First-principles data

Ag2ZnSnS4 (space group I-42m), Cr substituting for Ag, 25% Cr; PBEsol (remark: doubtful: the moment doesn't fit the electron count, so bands are partly filled on this k-mesh); net spin magnetic moment per cell 4.543 Bohr magnetons; largest local spin magnetic moment μ_spin 3.410 Bohr magnetons
CaV2O5 (space group P21/m), Li substituting for Ca, 1 in 4; OFR2 (remark: doubtful); net spin magnetic moment per cell 0.004 Bohr magnetons; largest local spin magnetic moment μ_spin 0.931 Bohr magnetons
defect stannite ZnGa2Se4, germanium-for-gallium substitution, 1/10 substitution; r²SCAN; net spin magnetic moment per cell 0.995 Bohr magnetons; largest local spin magnetic moment μ_spin 0.153 Bohr magnetons
stannite-type Cu2ZnSnSe4, zirconium-for-copper substitution, 1/10 substitution; r²SCAN (remark: doubtful: the moment doesn't fit the electron count, so bands are partly filled on this k-mesh); net spin magnetic moment per cell 0.560 Bohr magnetons; largest local spin magnetic moment μ_spin 0.223 Bohr magnetons
K2TaNbO6 (space group Cm), neutral K vacancy (site 1 of 2), 30-atom cell; r²SCAN (remark: doubtful); net spin magnetic moment per cell 0.500 Bohr magnetons; largest local spin magnetic moment μ_spin 0.050 Bohr magnetons
zinc-blende Si0.5Ge0.5 (space group F-43m, #216), vanadium-for-silicon substitution, 1/27 substitution; r²SCAN (remark: doubtful: the moment doesn't fit the electron count, so bands are partly filled on this k-mesh); net spin magnetic moment per cell 1.75 Bohr magnetons; largest local spin magnetic moment μ_spin 1.812 Bohr magnetons
Ti2InN MAX phase, cobalt-for-titanium substitution, 1/16 substitution; HSE12; net spin magnetic moment per cell 3.786 Bohr magnetons; largest local spin magnetic moment μ_spin 2.005 Bohr magnetons
stannite Cu2ZnSiS4 (space group I-42m), Sb substituting for S, 1 in 16; PBEsol (remark: doubtful); net spin magnetic moment per cell 0.326 Bohr magnetons; largest local spin magnetic moment μ_spin 0.048 Bohr magnetons
tetragonal K2AlH5 (space group P4/mmm, #123), neutral hydrogen-site vacancy (1-fold site), 32-atom simulation cell; PBEsol; net spin magnetic moment per cell 1 Bohr magnetons; largest local spin magnetic moment μ_spin 0.035 Bohr magnetons
monoclinic BaHBr2 (space group P2/m, #10), neutral barium-site vacancy (16-fold site), 32-atom simulation cell; HSE06 (remark: doubtful); net spin magnetic moment per cell 2 Bohr magnetons
triclinic Sr2MgMoO6 (space group P-1, #2), chlorine-for-oxygen substitution (site 1 of 3), 1/24 substitution; r²SCAN (remark: doubtful); net spin magnetic moment per cell 1 Bohr magnetons
tetragonal Ba3NiN2O (space group P4/mmm, #123), phosphorus-for-nitrogen substitution, 1/8 substitution; v2-sregTM; net spin magnetic moment per cell 7.954 Bohr magnetons; largest local spin magnetic moment μ_spin 0.999 Bohr magnetons
monoclinic MgAu2O4 (space group C2/c, #15), neutral gold on the magnesium site, 28-atom simulation cell; HLE17; net spin magnetic moment per cell 0.996 Bohr magnetons; largest local spin magnetic moment μ_spin 0.421 Bohr magnetons
Li2BaTiO4 (space group I-42m), neutral Ti vacancy, 32-atom cell; PBEsol+U; net spin magnetic moment per cell 4 Bohr magnetons; largest local spin magnetic moment μ_spin 0.594 Bohr magnetons
double perovskite MgLa2GeO6, lithium-for-germanium substitution, 1/4 substitution; PBEsol; net spin magnetic moment per cell 3 Bohr magnetons; largest local spin magnetic moment μ_spin 0.279 Bohr magnetons
triclinic CsMnTe2 (space group P-1, #2), magnesium-for-manganese substitution, 1/8 substitution; r²SCAN+rVV10 (remark: doubtful: the moment doesn't fit the electron count, so bands are partly filled on this k-mesh); net spin magnetic moment per cell 3.167 Bohr magnetons; largest local spin magnetic moment μ_spin 4.066 Bohr magnetons